Calculated properties

amorphous SiO<sub>2</sub> with 4.1 OH groups/nm², Cl atom (in Cl3Mo; bonded to Mo; accepting an H bond from O; one of 3 alike) of the adsorbed product of the step O-H* + O-MoCl4* → (O)2MoCl3* + HCl (earlier: MoCl5 binds at O-H and loses Cl as HCl), coverage 0.69 per nm² by r2SCAN ΔSCF on r2SCAN+rVV10 geometries (remark: its lab check passed, but had no case like this; one small patch, and a learned potential made the glass; the surface is metastable, as it has a lower form; the product may have lower forms) -> core-level Cl 2p3/2 binding energy (from the vacuum level of the adsorbate-free surface, calibrated to one measured line) 204.89 eV
AlGaSb<sub>2</sub> (space group P-4m2, #115), Re<sub>Ga</sub>, an ordered alloy by r2SCAN+rVV10 with HSE06 band edges (remark: spin-orbit coupling matters here, and is left out; less sure for a partly filled d or f shell) -> transition level above valence band (+1/0) 0.23 eV, transition level below conduction band (+1/0) 0.86 eV
amorphous 5:1:6 indium-gallium-zinc oxide, 12 O atoms (those within 4 Å of the defect) at an O vacancy holding one H (charge +1; as H on metal; the missing O was bonded to 1 In and 2 Zn; nearest metals Zn at 1.9 Å, Zn at 2.0 Å, In at 2.3 Å, Zn at 2.8 Å and Zn at 3.1 Å) by r²SCAN (remark: not checked against measurements; a learned potential made the glass; includes a lasting rearrangement of the glass; without the cell's charged background, about 0.2 eV higher per unit of positive charge) -> mean initial-state O 1s binding-energy shift (relative to the same atoms without the defect) -0.04 eV
C (space group Fd-3m, #227), Co<sub>C</sub>, charge +1 by r²SCAN (remark: such values missed their lab check; one k-point can split like atoms by about 0.3 eV) -> initial-state C 1s binding-energy shift from the perfect crystal (mean over 4 atoms 1.7 Å from the defect's centre) 0.60 eV, initial-state C 1s binding-energy shift from the perfect crystal (mean over 5 atoms 2.5 Å from the defect's centre) 0.89 eV, initial-state C 1s binding-energy shift from the perfect crystal (mean over 6 atoms 2.6 Å from the defect's centre) 0.89 eV
aqueous-phase Si–H bond scission by H2O with H<sub>3</sub>PO<sub>4</sub> assistance in the Si model cluster SiH<sub>2</sub>(SiH<sub>3</sub>)-H, 3 further explicit waters, etchant at 1 mol/L, direct path with no adduct by r2SCAN-D4/SMD//B3LYP-D4 (remark: this method missed its lab check) -> Gibbs energy barrier at 25 °C (largest rise from the reactants or any minimum reached first) 118.7 kJ/mol, log10 of the Eyring rate per bond in s⁻¹ (25 °C, 1 mol/L of etchant) -8.0
near-interfacial V_O defect with one H atom added, a-Al<sub>2</sub>O<sub>3</sub> on a-SiO<sub>2</sub>, 2.1 Å into the amorphous Al2O3 from interface 1 by r²SCAN (remark: one site in one model; shallow levels aren't counted; the passivant doesn't stay bonded at the defect; the defect moves or rebonds away from this site; includes a wider rearrangement of the stack; its depth differs with its charge) -> stable charge with the Fermi level at the VBM of amorphous Al2O3 3 e, stable charge with the Fermi level at the CBM of amorphous Al2O3 -1 e
thermal ALD of HfSi on Si-terminated HfSi(210) (axes b < c < a) from Hf(CH3O)(MeCp)2(CH3), then SiH2I2, doses: 10 Pa for 2 s then 100 Pa for 10 s, with 5 s purges by a mean-field microkinetic model on RPBE//rev-vdW-DF2 (worse than guessing on published processes) (remark: this model missed its lab check; the model has no sink for the precursor's carbon, so any that stays limits growth; no growth of HfSi; that may be false, as this functional puts deposition too far uphill) -> net Hf growth per cycle (400 °C) 0.00 atoms/nm², net Si growth per cycle (400 °C) 0.00 atoms/nm²
(001) TiO<sub>2</sub>/ZrO<sub>2</sub> SL (anatase), 2 and 1 cation planes in turn, stress-free, space group C2/c, the ideal anatase cell's axes a ≤ b by LDA (remark: the same calculation in PBEsol on the r2SCAN+rVV10 structure missed its lab check; one mode may be slightly unstable) -> optical permittivity along a 5.89, optical permittivity along b 5.89, optical permittivity along c 5.37
C-substituted GaSb (F-43m, 1.56% C occupancy on the Ga site, 2.7×10²⁰ cm⁻³), periodic array of neutral dopants, at the undoped r2SCAN+rVV10 lattice, no spin-orbit coupling by r²SCAN (remark: not checked against measurements) -> shift of the valence band edge on doping (aligned at the host's cores) -0.016 eV, spectral weight kept by the valence band edge 98 %, share of the valence band edge on C 0.3 %
zircon (ZrSiO<sub>4</sub>), v<sub>Si</sub>, net spin 0 μB at charge -2 and 1 μB at charge -3, in a metastable form at charge -2 by HISS (remark: one charge is never the lowest (negative U); this method missed its lab check) -> transition level above valence band (-2/-3) 2.70 eV, transition level below conduction band (-2/-3) 4.72 eV
Si(110) slab with H atoms on the remaining surface sites, gain peak (mostly the symmetric Ge-H stretch of GeH3 bonded to Ge) in the infrared difference spectrum (after less before, reacting groups only, field normal to the surface, 20 cm-1 line width) of the step GeH4(g) → GeH3* + H* (at two bonded surface atoms (bare Ge and bare Ge)), 1.3 nm² cell by r2SCAN+rVV10 (remark: the product may have lower forms) -> harmonic wavenumber 2113 cm-1
ZnTe (F-43m) at 6.25% Na occupancy of the Zn site (1.1×10²¹ Na atoms per cm³), periodic array of neutral dopants, at the undoped r2SCAN+rVV10 lattice, no spin-orbit coupling by HSE06 on r2SCAN geometries (remark: this method missed its lab check) -> rise of the absorption edge 0.460 eV, optical effective mass of the holes 0.612 m_e, unscreened plasma energy 1.58 eV
the reaction Co(CO)3(NO)(g) + 4 SiH3Cl(g) → CoSi2(s) + 2 SiCl2(g) + 3 CO(g) + 6 H2(g) + NO(g) by r2SCAN+rVV10//rev-vdW-DF2 (remark: this method missed its lab check, putting depositions too far uphill) -> electronic reaction energy 5.32 eV, reaction free energy with each gas at 1 bar (200 °C) 0.71 eV, reaction free energy with each gas at 1 bar (300 °C) -0.15 eV, reaction free energy with each gas at 1 bar (400 °C) -1.01 eV
h-BN, (B<sub>N</sub>–Mg<sub>B</sub>) defect complex, at the measured lattice, charge +2, spin 1/2, about Cs symmetry, nucleus: B with 3 N at 1.53 to 1.62 Å, part of the defect and with the most spin by HSE06 (remark: the sign means little, as η is near 1) -> quadrupole coupling eQVzz/h of ¹¹B -0.78 MHz, field-gradient asymmetry η 0.99
(10-10)-oriented β-Si<sub>3</sub>N<sub>4</sub> with 4.5 NH<sub>2</sub> and 4.5 NH surface species per nm², band of the scissor of NH2 bonded to Hf and Si (mixed with the scissor of NH2 bonded to Si; one mode per cell) at the reacting site after the step N-H* + HfCl4 → N-HfCl3* + HCl, 1.3 nm² cell by rev-vdW-DF2 (remark: such values missed their lab check in r2SCAN+rVV10; the product may have lower forms) -> harmonic wavenumber 1557 cm-1
decomposition of surface-bound MoO<sub>2</sub>Cl<sub>2</sub> to surface-bound MoO<sub>2</sub>Cl and Cl on Mo(321) with 7.2 coadsorbed CH<sub>3</sub> per nm², 1.11 nm² cell by RPBE//rev-vdW-DF2 (remark: the barrier may be too high, as the path starts above the reactants' lowest state; the layer rearranges into a higher form than its reference, and a lower one may exist; the search may have missed a lower arrangement of the layer; no saddle was found on the path) -> energy of the proposed path's top relative to the gas-phase reactant -0.31 eV